Calculated properties

Formula	Space group	Functional	Plasma frequency [eV]	Rms Fermi velocity [×10⁵ m/s]	Resistivity times mean free path [×10⁻¹⁶ Ω m²]	Lowest plasma frequency [eV]	Highest plasma frequency [eV]	Resistivity times mean free path along best axis [×10⁻¹⁶ Ω m²]
HfAg₄	I4/m	r2SCAN meta-GGA	3.58	6.31	26.1	3.28	4.11	20.2
CaAgGa	Imm2	r2SCAN meta-GGA	3.98	5.70	20.2	2.88	4.89	15.1
BaCu₅Ga₇	Imm2	r2SCAN meta-GGA	4.99	7.59	15.9	4.86	5.25	14.1
K₄NaNp₃O₈	R3̄m	r²SCAN+U	0.37	1.02	378	0.06	0.46	256
Rh2Ga13	P-1	r2SCAN meta-GGA	3.86	6.56	24.1	2.48	5.00	15.5
Mg₆NiIn₂	P6̄2m	r2SCAN meta-GGA	5.31	7.84	14.7	5.11	5.70	13.8
Pd₄Au	Immm	r2SCAN meta-GGA	5.45	3.69	8.67	5.16	5.87	7.05
BaTi₁₂S₁₆	Cm	r2SCAN meta-GGA	1.96	2.43	35.7	1.79	2.21	28.9